First-principles data

InGa2Sb3 (space group No. 36) | LDA | volume 29.7 Å³ per atom
BaFeP (space group P4/nmm) | PET-OMat-S (machine-learned potential) | volume 25.1 Å³ per atom
La2Rh2Ga (space group No. 64) | PBEsol | volume 21.2 Å³ per atom
ordered Hf0.5Zr1.5Ni3 (space group No. 8) | PBEsol | volume 14.8 Å³ per atom